{"compound": "hydroxylated α-cristobalite SiO2(101) (single silanols, 4.9 OH/nm²)", "system": "band of the rock of CH3 bonded to Al (5 modes per cell) at the reacting site after the step O-SiMe3* + Al2Me6 → O-Al2Me5* + SiMe4 (earlier: SiMe3(NMe2) binds at O-H and loses NMe2 as HNMe2), simulation cell of 1.6 nm²", "method": "rev-vdW-DF2", "remark": "such values missed their lab check in r2SCAN+rVV10; the product may have lower forms; less sure, as it couples to atoms that were held", "harmonic wavenumber (intensity-weighted mean) [cm-1]": 607}